{"formula": "Sc2SiGeO7", "sg": "Cm", "case": "-2.25% biaxial strain parallel to (001)", "xc": "rigid-ion Morse (force field)", "E(ε) − E(0) [meV per atom]": 8.400, "mean in-plane stress σ∥ (positive = tensile) [GPa]": -5.096}